When As_P in NiYP2 in I-4m2 (1 out of 18) is calculated with r²SCAN+SOC, the density of states N(E) averaged over approximately E_F ± 0.4 eV is 0.322 states/eV per atom.
We ran HSE on Ba6NO3F2 in C2/m and found that its density of states N(E) averaged over approximately E_F ± 0.4 eV is 0.183 states/eV per atom.
We ran r²SCAN+rVV10 on Sn6InGe23C6 in Cm and found that its density of states N(E) averaged over approximately E_F ± 0.4 eV is 0.112 states/eV per atom.
When V_N (q = 0) (site 4 of 4) in In3N2As in Cm (36-atom supercell) is calculated with HSE, the density of states N(E) averaged over approximately E_F ± 0.4 eV is 0.097 states/eV per atom.
We ran DFT-LDA on In3Au4Sb3 in P3m1 and found that its density of states N(E) averaged over approximately E_F ± 0.4 eV is 0.365 states/eV per atom.
When Tl2Pd in I4/mcm is calculated with GGA-PBEsol, the density of states N(E) averaged over approximately E_F ± 0.4 eV is 0.415 states/eV per atom.
When Cu_Rh in Ni4RhHf in F-43m (1 out of 4) is calculated with optB86b-vdW, the density of states N(E) averaged over approximately E_F ± 0.4 eV is 1.176 states/eV per atom.
When AgPdBaSb2 in Cmme is calculated with r²SCAN, the density of states N(E) averaged over approximately E_F ± 0.4 eV is 0.366 states/eV per atom.
When a neutral Au-on-Sn antisite (4-fold site) in Pd6AuSn12 in R-3 (38-atom cell) is calculated with optB86b-vdW, the density of states N(E) averaged over approximately E_F ± 0.4 eV is 0.453 states/eV per atom.
We ran r²SCAN on Co_Rh (next to 8 Al and 6 Rh) in Al3CuRh4 in Pmmm (1 out of 16) and found that its density of states N(E) averaged over approximately E_F ± 0.4 eV is 0.396 states/eV per atom.
We ran HSE on Na substituting for In in InTe in Fm-3m (1 in 16) and found that its density of states N(E) averaged over approximately E_F ± 0.4 eV is 0.363 states/eV per atom.
We ran r²SCAN on As_i (q = 0) in Co4La2Ge3As in P4mm (30-atom supercell) and found that its density of states N(E) averaged over approximately E_F ± 0.4 eV is 0.558 states/eV per atom, its spin polarization near the Fermi level is -10.10 %, its net spin magnetisation per cell is 10.12 Bohr magnetons and its maximum atom-resolved spin moment is 1.058 Bohr magnetons.